Computed values

Task: estimate the HSE06+rVV10 on r2SCAN+rVV10 geometries result for an Ag adatom on a free-standing 1H-MoS2 monolayer with a single top-side S vacancy, biaxially stretched by 2% (at the site where it settles coming from above, 80 atoms per repeat unit of the sheet).
Answer: highest filled level relative to the vacuum (on the atom's side) -5.63 eV and lowest empty level relative to the vacuum (on the atom's side) -4.74 eV

Task: estimate the HSE06 hybrid DFT result for a near-interfacial C atom occupying one Si site in a stack of SiO2 on the polar planes of 4H-SiC (0.8 Å into the 4H-SiC from interface 1, the Si face, (0001), of 4H-SiC against SiO2, at a site bonded to 3 C + 1 O, Fermi level at the VBM of 4H-SiC, against graphite and Si) (remark: one site in one model; includes a wider rearrangement of the stack; not checked against measurements).
Answer: formation energy (charge +2) 3.81 eV

Task: estimate the r2SCAN-D4//ωB97X-D3(BJ) result for the gas-phase dissociative ionization e⁻ + Hdmpd → dmpd + H⁺ + 2 e⁻ (parent molecule: 2,4-dimethyl-1,3-pentadiene, dmpd: 2,4-dimethylpentadienyl radical).
Answer: thermochemical threshold energy at 0 K 16.87 eV

Q: What does ωB97X-D3(BJ) give for gaseous MoF3Cl2 (name: dichlorotrifluoromolybdenum)?
A: The lowest Hirshfeld spin population on one F atom is 0.00, the highest Hirshfeld spin population on one F atom is 0.08, the lowest Hirshfeld spin population on one Cl atom is 0.07 and the highest Hirshfeld spin population on one Cl atom is 0.09.

Q: What does transition-state theory on optB88-vdW//r2SCAN+rVV10 give for the reaction O-H* + SiH3(NiPr2) → O-SiH3* + HNiPr2 (SiH3(NiPr2) = (diisopropylamino)silane) on methylated amorphous SiO2 as a model for SiOCH, with 2.8 Si–CH3 nm⁻² and 1.4 OH nm⁻² (1.45 nm² surface unit cell, gas-phase pressure of 10 Pa) (remark: r2SCAN+rVV10 missed its lab check on sticking probabilities; one patch of a glass that a learned potential made; the slab may have a lower form)?
A: The log10 of the net rate per site in s⁻¹, ignoring competing reactions (150 °C) is 3.7, the log10 of the net rate per site in s⁻¹, ignoring competing reactions (250 °C) is 2.5, the log10 of the net rate per site in s⁻¹, ignoring competing reactions (350 °C) is 1.6 and the log10 of the net rate per site in s⁻¹, ignoring competing reactions (450 °C) is 1.0.

Q: What does DD-RSH-CAM give for Mg on Al's site in ScAl7N8 [Cm] (an ordered alloy, on the 2a site with 4 N neighbours at a mean 1.91 Å) (remark: a lower state may be missing; this method missed its lab check on levels)?
A: The zero phonon line (electron capture at charge 0) is 4.66 eV, the relaxation energy (electron capture at charge 0) is 0.80 eV, the mean phonon energy (electron capture at charge 0) is 73 meV, the lower bound on the Huang Rhys factor (electron capture at charge 0) is 11.0, the classical barrier to nonradiative capture (electron capture at charge 0) is 4.66 eV and the emission peak if radiative (electron capture at charge 0) is 3.86 eV.

Task: estimate the r2SCAN with semicore states result for a Zn atom (bonded to 4 O at 1.92 to 1.98 Å) in a-InGaZnO4 at a low density of 5.53 g/cm³ (pristine, quenched model 4) (remark: such values missed their lab check; a learned potential made the glass).
Answer: quadrupole coupling C_Q of ⁶⁷Zn 16.4 MHz

Task: estimate the harmonic transition-state theory on rev-vdW-DF2 result for the reaction MoCp(CO)2(NO)* + H* → Mo(CO)2(NO)* + CpH* on Mo(110) precovered with 11.4 H per nm² (1.75 nm² surface supercell) (remark: this method missed its lab check on clean surfaces' barriers; an adsorbed state may be short-lived; only an estimate, as no saddle converged; may be too fast, as any rise to the separated fragments isn't counted).
Answer: log10 of the forward rate constant in s⁻¹ (200 °C, per site at unit coverages) -40.2, log10 of the forward rate constant in s⁻¹ (300 °C, per site at unit coverages) -30.4 and log10 of the forward rate constant in s⁻¹ (400 °C, per site at unit coverages) -23.6

Q: What does r2SCAN meta-GGA give for Mg at the (10-11)[1-210] symmetric tilt grain boundary in hcp Ru (one solute atom per 0.66 nm²) (remark: only its sign was checked against measurements)?
A: The Rice-Wang change in the work of separation per solute atom (negative if embrittling) (solute left where the cleavage finds it) is -1.21 eV and the change in the work of separation per area (solute left where the cleavage finds it) is -0.29 J/m².

Q: What does rev-vdW-DF2//r2SCAN+rVV10 give for the reaction Ru(EtCp)(dmpd) → Ru(dmpd)* + EtCp* (Ru(EtCp)(dmpd) = (2,4-dimethylpentadienyl)(ethylcyclopentadienyl)ruthenium) at a full inhibitor layer of ethanol (bound by EtOH → C2H5O* + ½ H2; 6.7 per nm²), less one molecule per cell, on bare TiN(100) surface (1.78 nm² surface unit cell) (remark: not checked against measurements; a surface atom is drawn up, over an unknown barrier; from a constrained structure, not a true saddle; its electronic state is in doubt)?
A: The transition-state energy (relative to the separated reactants) is 4.06 eV, the activation barrier (from the adsorbed state) is 4.67 eV and the shift of the transition-state energy by the inhibitor (inhibited less uninhibited surface, each at its best site) is 3.45 eV.

Task: estimate the DFT (PBEsol) result for carbon substituted for silicon at the (101) twin boundary in MnP-structured NiSi (1 solute atom per 1.01 nm²) (remark: not checked against measurements; the fracture surfaces are metastable).
Answer: Rice-Wang change in the work of separation per solute atom (negative if embrittling) (solute left where the cleavage finds it) -0.55 eV

Q: What does RPBE//rev-vdW-DF2 give for adsorbed SiHCH2CHCH2 on the Si-terminated (011) facet of IrSi (axes chosen so that b < a < c) (remark: the same calculation in rev-vdW-DF2 missed its lab check)?
A: The formation energy (against CH4(g), SiH4(g) and H2(g)) is 2.32 eV.

Task: estimate the r2SCAN-D4//ωB97X-D3(BJ) result for the gas-phase dissociation Ta(NtBu)F2 → Ta(NtBu)F + F (remark: not checked against measurements).
Answer: bond dissociation energy at 0 K 6.75 eV

Q: What does r2SCAN+rVV10 on rescaled r2SCAN geometries give for B trapped at a vacancy in Ti [P6_3/mmc] (B–Ti coordination number 12, vacancy formation term included, B chemical potential of α-rhombohedral boron) (remark: not checked against measurements)?
A: The solution energy (without zero-point energy) is 0.82 eV.

Q: What does r2SCAN-D4//ωB97X-D3(BJ) give for the electron-induced dipolar dissociation of gaseous CF3OCHF2 into H⁻ and CF3OCF2⁺ (parent molecule: difluoromethyl trifluoromethyl ether) (remark: not checked against measurements)?
A: The thermochemical threshold energy at 0 K is 11.65 eV.

Q: What does rev-vdW-DF2//r2SCAN+rVV10 give for Al(NMe2)3 adsorbed on hydroxylated α-Al2O3(0001), with 15.3 bridging OH per nm² (coverage 0.73 × 10¹⁴ cm⁻², molecular state) (remark: not checked against measurements; counts from the monomer, though the vapour can be largely dimers)?
A: The adsorption energy (negative if bound) is -1.70 eV.